Within HSE06, monoclinic Pb<sub>2</sub>Te<sub>5</sub> (C2/m) is found to have a calculated band gap of 0.85 eV.

monoclinic Ni<sub>3</sub>Ti<sub>2</sub> (C2/m) was studied in SOGGA, where its calculated band gap equals 0.00 eV.

Within ωB97X, Ba2LaTaO6 (C2/m) (at 10 GPa) is found to have a calculated band gap of 10.32 eV.

Within DD-r2SCANH, Sn2Cd2SeTe3 (Pm) is found to have a calculated band gap of 1.13 eV.

Within HSE06, tetragonal As<sub>2</sub>Cr<sub>3</sub>O<sub>2</sub>Sr<sub>2</sub> (I-4m2) (ε<sub>biax</sub> = -3% in the (001) plane, all other strains zero) is found to have a calculated band gap of 0.00 eV.

Within HSE06, cubic CoNiSiZn (F-43m) is found to have a calculated band gap of 0.00 eV.

monoclinic Fe<sub>2</sub>NiPt<sub>3</sub> (C2/m) was studied in HSE06, where its calculated band gap equals 0.00 eV.

monoclinic ordered ZnSe<sub>0.5</sub>S<sub>0.25</sub>Te<sub>0.25</sub> (Pm) was studied in r2SCAN+rVV10, where its calculated band gap equals 1.63 eV.

Within WC, Mg2LaAs2 (P-3m1) is found to have a calculated band gap of 0.00 eV.

Sr2AlNbO6 (Fm-3m) was studied in vdW-DF2, where its calculated band gap equals 2.92 eV.

Mg3Cd3Se2Te4 (P3m1) (+0.5% biaxial strain in the (0001) plane) was studied in GLLB-SC, where its calculated band gap equals 2.02 eV.

monoclinic HfS<sub>6</sub>Zr<sub>2</sub> (C2/m) was studied in HSE06+D3(BJ), where its calculated band gap equals 1.42 eV.

tetragonal Cu<sub>3</sub>V (I4/mmm) (lattice fixed to that of VNi<sub>3</sub>) was studied in LDA, where its calculated band gap equals 0.00 eV.

Within HSE06, InGa2AlAs4 (C2/m) is found to have a calculated band gap of 0.00 eV.

Li2TlRhO4 (P2/m) was studied in HSE06, where its calculated band gap equals 2.33 eV.

MgAuIn (F-43m) was studied in optPBE-vdW, where its calculated band gap equals 0.00 eV.